First-principles data

monoclinic Bi1 Mg1 O5 P1 (space group #14), Li substitutional on Mg (Li_Mg) / the study of a defect in DD-RSH-CAM (with r2SCAN's lattice and size correction) / DD-RSH-CAM donor ionization energy 5.13 eV / DD-RSH-CAM acceptor transition level of the defect relative to the valence band maximum 1.74 eV / distance of the deepest charge transition level from the closer band edge, calculated with DD-RSH-CAM 1.74 eV
Zr2Be17 (space group R-3m), (21-31) surface / r2SCAN+rVV10 / surface energy γ 2.97 J/m^2
rhombohedral As1 Hg2 K12 Te5 (space group #166) / HSE06 / theoretical minimum direct energy gap 1.29 eV
triclinic Fe1 Mg2 Os2 Ru3 Si8 (space group #2) / HSE06 / theoretical SOC-corrected band gap 0.39 eV
monoclinic Bi23 Ge1 In23 Sn1 (space group #6) / r2SCAN+rVV10 / density ρ 8.73 g/cm3 / formation energy with respect to competing phases 30 meV/atom / cohesive energy (E_coh) 2.65 eV per atom / Fermi-level density of states 0.24 per eV per atom
tetragonal Ir2 Ru1 Zn9 (001) (space group #139) / r2SCAN / surface energy γ 1.54 J/m^2
CoAlGe (space group Pnma), (010) surface, no spin / r2SCAN / workfunction 4.79 eV
monoclinic B1 Cr2 O6 V1 (space group #14) / r2SCAN / density ρ 4.69 g/cm3 / formation energy with respect to competing phases 19 meV/atom / cohesive energy (E_coh) 6.01 eV per atom
trigonal Ni5 Pd4 Zr3 (0001) (space group #164), slab: large / RPBE / RPBE adsorption energy of OH -0.71 eV
orthorhombic B2 Co2 Zn1 (space group #65), elements: metals / r2SCAN / minimum anti-site pair energy 1.99 eV
tetragonal Cu1 Nb3 (space group #129) / r2SCAN / volume 16.6 Å³/atom
monoclinic Co6 H5 O12 (space group #11) / r2SCAN+U / magnetization M 0.00 Bohr magnetons per atom
monoclinic Li6 Se8 Si3 Te2 Zn1 (space group #5) / r2SCAN+rVV10 / magnetization M 0.00 Bohr magnetons per atom
trigonal Ba2 Cs2 P4 Zn3 (space group #164) / r2SCAN / magnetization M 0.00 Bohr magnetons per atom
rhombohedral As1 Hg1 P1 (01-15) (space group #160) / r2SCAN+rVV10 (remark: may be polar) / surface energy γ 0.52 J/m^2
cubic Fe3 N1 Pt1 (110) (space group #221) / r2SCAN / surface energy γ 2.01 J/m^2
hexagonal Ca1 In2 P2 (space group #187) / HSE06+D3 / theoretical band-gap energy 0.80 eV
orthorhombic Al1 Ca1 Pd4 (100) (space group #65) / r2SCAN / surface energy γ 1.36 J/m^2
cubic Cd1 Tb2 Te4 (space group #227) / the study of doping limits (r2SCAN, against HSE06's band edges) / p-type Fermi-level pinning energy above the valence-band maximum -0.06 eV / n-type doping limit below the conduction band minimum -0.89 eV
hexagonal Ni1 O3 Ra1 (space group #194) / r2SCAN+U / mean specific surface energy of the Wulff polyhedron 0.87 J/m^2 / relative area of the most exposed facet family in the Wulff construction 69 % / flatness of the Wulff construction 1 / elongation of the equilibrium crystal shape 2.43 / ECS sphericity 0.85 / formation energy of a 5 nm nanoparticle -1.708 eV per atom
FeAs2 (space group Pnnm) / r2SCAN / magnetization M 0.00 Bohr magnetons per atom
LaRu2SbN (space group Cmcm) / r2SCAN / density ρ 8.78 g/cm3 / formation energy with respect to competing phases 64 meV/atom / cohesive energy (E_coh) 5.42 eV per atom / Fermi-level density of states 0.34 per eV per atom
InNbMoO7 (space group P21/m) / r2SCAN / optical dielectric constant calculated with r2SCAN 4.92
orthorhombic Hg2 P10 Sn5 Zn3 (space group #43) / r2SCAN / optical dielectric constant calculated with r2SCAN 11.82
Ti13Si3B20 (space group P-6m2) / r2SCAN / volume 9.7 Å³/atom
trigonal C8 Pb1 Sn1 Ti7 V2 (space group #156) / r2SCAN / volume 11.8 Å³/atom
tetragonal Al2 P4 Sn1 Zn1 (space group #121) / the study of doping limits (r2SCAN, against HSE06's band edges) / p-type Fermi-level pinning energy above the valence-band maximum 0.53 eV / n-type doping limit below the conduction band minimum 0.49 eV / doping limit (lesser of n-type and p-type) 0.49 eV
monoclinic Ir1 Li1 O6 Si2 (11-1) (space group #15) / r2SCAN / surface energy γ 1.50 J/m^2
monoclinic Al1 Li1 Sb2 Se2 Sr3 (space group #14) / r2SCAN / volume 29.4 Å³/atom
orthorhombic Al4 Ba6 Mg19 (space group #71) / r2SCAN / E_f -0.13 eV per atom
orthorhombic beryllium silicon nitride (space group #26) / a calculation of effective masses (r2SCAN on HSE06's structure, without spin-orbit coupling) / absolute CBM offset between spin channels 0.00 eV / splitting between the lowest and next conduction bands at the conduction band minimum 2.87 eV / smallest energy separation to the next band among states near the valence band maximum 0.03 eV / smallest principal effective mass of holes 0.99 m_e / mh* along the heaviest direction 5.58 m_e / splitting between the spin-up and spin-down valence band maxima 0.00 eV
tetragonal Al2 Mg1 Te4 (103) (space group #121) / r2SCAN+rVV10 / surface energy γ 0.51 J/m^2